| Crystal | Symmetry | System | Method | Remark | Result |
|---|---|---|---|---|---|
| Zn2Ru2YC | P4/mmm | substitutional N on the C site, 1 in 4 | r2SCAN meta-GGA | - | density of electronic states g(E) within roughly 0.4 eV on either side of the Fermi level 0.404 states/eV per atom |
| SnV2HfS8 | Pm | - | rev-vdW-DF2 | - | density of electronic states g(E) within roughly 0.4 eV on either side of the Fermi level 0.482 states/eV per atom; spin polarisation near the Fermi level 47.32 %; maximum atom-resolved spin moment 1.013 Bohr magnetons |
| Sn4TiPd3La2 | C222 | - | HSE06 hybrid DFT | - | density of electronic states g(E) within roughly 0.4 eV on either side of the Fermi level 0.376 states/eV per atom |
| Sn15NbIr8 | F-43m | - | GGA-PBEsol | - | density of electronic states g(E) within roughly 0.4 eV on either side of the Fermi level 0.409 states/eV per atom |
| AlHf4Ge7 | C2 | neutral Hf on the Al site, 48-atom cell | GGA-PBEsol | - | density of electronic states g(E) within roughly 0.4 eV on either side of the Fermi level 0.282 states/eV per atom |
| ZrHfN | P3m1 | substitutional C on the N site, 1 in 9 | WC | - | density of electronic states g(E) within roughly 0.4 eV on either side of the Fermi level 0.761 states/eV per atom |
| NbO | Pm-3m | W substituting for Nb, 16.7% W | GGA-PBEsol | - | density of electronic states g(E) within roughly 0.4 eV on either side of the Fermi level 0.478 states/eV per atom |
| USi3 | Pm-3m | Y substituting for U, 1 in 8 | optPBE-vdW | - | density of electronic states g(E) within roughly 0.4 eV on either side of the Fermi level 0.870 states/eV per atom |
| Pt4Cu2Al9 | P3m1 | In substituting for Al (site 6 of 9), 1 in 27 | r²SCAN+SOC | - | density of electronic states g(E) within roughly 0.4 eV on either side of the Fermi level 0.185 states/eV per atom |
| Ir3Ge | I4/mcm | neutral Ir vacancy defect (13-fold site), 32-atom cell | HSE06 hybrid DFT | - | density of electronic states g(E) within roughly 0.4 eV on either side of the Fermi level 0.407 states/eV per atom |
| Ir2SrGe2 | I4/mmm | substitutional Pt on the Ir site, 1 in 10 | HSE06 hybrid DFT | - | density of electronic states g(E) within roughly 0.4 eV on either side of the Fermi level 0.221 states/eV per atom |
| SnNb6Hf6Si3 | R-3 | - | GGA-PBEsol | - | density of electronic states g(E) within roughly 0.4 eV on either side of the Fermi level 0.989 states/eV per atom; energy of mixing ΔE_mix (reference states: Hf3Nb3Si2 and Hf3Nb3Sn2, both in space group R-3) -0.205 meV/atom |
| Pd9TaSb2 | P4/mmm | neutral Sb vacancy defect, 24-atom cell | r²SCAN+SOC | - | density of electronic states g(E) within roughly 0.4 eV on either side of the Fermi level 0.414 states/eV per atom |
| Sn5Mg | P-62m | neutral Sn on the Mg site, 36-atom cell | r2SCAN meta-GGA | doubtful | density of electronic states g(E) within roughly 0.4 eV on either side of the Fermi level 0.473 states/eV per atom |
| rock-salt InAs | Fm-3m | Bi substituting for In, 1 in 16 | DFT-LDA | - | density of electronic states g(E) within roughly 0.4 eV on either side of the Fermi level 0.529 states/eV per atom |
| SnTa3 | P4/mmm | neutral Sn on the Ta site (site 1 of 2), 32-atom cell | HSE06 hybrid DFT | - | density of electronic states g(E) within roughly 0.4 eV on either side of the Fermi level 0.499 states/eV per atom |